{"formula": "Au8Zn2Ga", "sg": "C2/m", "xc": "r2SCAN meta-GGA", "ε2^inter(3 eV)": 8.0, "ε2^inter(5 eV)": 4.7}
{"formula": "chalcopyrite As2CdGe", "experiment": "C11 98 GPa (single crystal), C12 59.6 GPa (chalcopyrite, single crystal, 290 K, ultrasonic wave velocity), C13 59.7 GPa (tetragonal, single crystal, 298 K), C33 83.4 GPa (chalcopyrite, single crystal, 290 K, ultrasonic wave velocity), C44 43.2 GPa (single crystal), C66 40.8 GPa (tetragonal, single crystal, 298 K)", "xc": "r2SCAN+rVV10", "elastic stiffness C11 [GPa]": 94.8, "elastic stiffness C12 [GPa]": 49.2, "elastic stiffness C13 [GPa]": 51.6, "elastic stiffness C33 [GPa]": 83.3, "elastic stiffness C44 [GPa]": 42.4, "elastic stiffness C66 [GPa]": 39.9}
{"formula": "tetragonal Cu6NbSe8V", "sg": "P-42m", "xc": "r2SCAN+SOC", "valence-band spin splitting Δv [meV]": 0.00, "spin-splitting energy ΔE (CB) [meV]": 0.00}
{"formula": "tetragonal CrRh2Sn", "sg": "I4/mmm", "xc": "r2SCAN meta-GGA", "G [GPa]": 93.3, "E-modulus [GPa]": 240, "Poisson coefficient": 0.29, "theoretical density [g/cm³]": 10.3, "bulk modulus B [GPa]": 188, "universal anisotropy": 0.51}